Simulation summary

strontium tungsten carbide SrW4C4 (space group I4/m), (130) slab | r2SCAN meta-GGA | WF 3.65 eV